{"compound": "amorphous SiO₂ with 4.1×10¹⁴ OH/cm²", "system": "reaction O-H* + SiMe3(OEt) → O-SiMe2(OEt)* + CH4 (first ligand exchange), 1.45 nm² surface cell", "method": "HSE06-D3(BJ)//r²SCAN+rVV10", "remark": "r2SCAN+rVV10 missed its lab check on barriers; a higher saddle may lie on the way; one patch of a glass that a learned potential made; the saddle covers only part of the step", "activation barrier (from the adsorbed state) [eV]": 1.81, "transition-state energy (relative to the separated reactants) [eV]": 0.66, "reverse barrier (from the adsorbed products) [eV]": 2.48, "overall barrier (largest rise from any state to a later one, desorption included) [eV]": 1.81}
{"compound": "(0001) surface of β-Si₃N₄ bearing 6.0 chlorine atoms and 6.0 NH groups per square nanometer", "system": "reaction Cl* + BuSH → SBu* + HCl (BuSH = butanethiol), 1.50 nm² supercell", "method": "HSE06-D3(BJ)//r²SCAN+rVV10", "remark": "r2SCAN+rVV10 missed its lab check on barriers", "activation barrier (from the adsorbed state) [eV]": 1.99, "transition-state energy (relative to the separated reactants) [eV]": 1.55}
{"compound": "W(110) (clean surface)", "system": "reaction ZrCp(NMe2)3 → C11H22N3Zr* + H* (by C-H scission; ZrCp(NMe2)3 = (cyclopentadienyl)tris(dimethylamido)zirconium) at a full inhibitor layer of aniline (bound by aniline → C6H6N* + ½ H2; 2.0 per nm²), 1.48 nm² supercell", "method": "rev-vdW-DF2//r²SCAN+rVV10", "remark": "not checked against measurements; its electronic state is in doubt", "activation barrier (from the adsorbed state) [eV]": 0.64}
{"compound": "H-terminated Si(001)-(2×1) except at the reaction site", "system": "reaction Cl* + H* → HCl(g) (recombinative desorption; both atoms leave one Si atom) with both atoms from the first of two neighbouring top atoms that aren't dimerised (SiH-Cl and GeH-H), 2.36 nm² surface cell", "method": "ωB97M-V//r²SCAN+rVV10", "remark": "r2SCAN+rVV10 missed its lab check on barriers", "activation barrier [eV]": 2.96, "reverse barrier (from the adsorbed products) [eV]": 0.64}
{"compound": "hydroxylated α-Al₂O₃(0001) with 15.3 bridging OH/nm²", "system": "reaction O-H* + SiH2I2 → O-SiH2I* + HI (first ligand exchange), 1.37 nm² surface cell", "method": "r²SCAN+rVV10", "remark": "this method missed its lab check on barriers; the saddle covers only part of the step", "activation barrier (from an intermediate) [eV]": 0.24, "transition-state energy (relative to the separated reactants) [eV]": -0.39, "overall barrier (largest rise from any state to a later one, desorption included) [eV]": 0.76}
{"compound": "H-covered GaN(0001)", "system": "reaction CH3(g) + H* → CH4(g) (abstraction by a radical) at a surface Ga atom, H on three top atoms in four, 1.05 nm² cell", "method": "rev-vdW-DF2//r²SCAN+rVV10", "remark": "r2SCAN+rVV10 missed its lab check on barriers", "activation barrier (from the adsorbed state) [eV]": 0.73, "transition-state energy (relative to the separated reactants) [eV]": -0.20, "reverse barrier (from the adsorbed products) [eV]": 1.35}
{"compound": "slab of Ge(110) whose top-layer atoms are each capped with one H", "system": "etch step (*Ge)(*GeH)2GeF + HF(g) + NH3(g) → (*Ge)(*GeH)GeF2 + *GeH2 + NH3(g) (HF breaking the Ge-Ge chain bond, with NH3 as the proton's relay), 1.36 nm² surface cell", "method": "HSE06-D3(BJ)//r²SCAN+rVV10", "remark": "r2SCAN+rVV10 missed its lab check on barriers", "activation barrier (from the adsorbed state) [eV]": 2.40, "transition-state energy (relative to the separated reactants) [eV]": 1.46, "reverse barrier (from the adsorbed products) [eV]": 1.12}
{"compound": "amorphous HfO₂ with 6.7 OH per 100 Å² of surface", "system": "reaction O-H* + B2H6 → O-B2H5* + H2, 1.19 nm² supercell", "method": "ωB97M-V//r²SCAN+rVV10", "remark": "r2SCAN+rVV10 missed its lab check on barriers; a lower path may exist; one patch of a glass that a learned potential made; other bonds change too", "activation barrier (from the adsorbed state) [eV]": 1.13, "transition-state energy (relative to the separated reactants) [eV]": 0.50, "largest barrier from a minimum on the path itself [eV]": 1.34}